compound & theory & remark & log10 of the doping limit per cm³ \\
\hline
GaAs, doped with 10^17.85 cm⁻³ Zn, grown at 720 °C with anion share 0.5 and 10^−1 bar of hydrogen, annealed at 400 °C & VASP (PBEsol with hybrid band edges) & in holes, at the solubility limit & 19.72 \\